Cs4SrCaMg2Bi4 (I-42m)
functional: PBEsol+D3
remark: doubtful: it includes the strain energy of another functional's geometry
ΔE_mix vs. P-4m2 Cs₂SrMgBi₂ and P-4m2 Cs₂CaMgBi₂: 0.483 meV per atom